Computed values

- Pt3PdGe2Si2 [Pm, No. 6], +0.75% biaxial strain parallel to (010): LDA volume 15.4 Å³/atom
- HfSnSe4 [P-4m2, No. 115], 1 GPa: PBE calculated band gap 0.00 eV
- Pb3ZnTaP4 [P-43m, No. 215], 8 GPa: PBEsol volume 23.9 Å³/atom
- NbCoCu [Imma, No. 74]: PBEsol energy of formation -0.01 eV/atom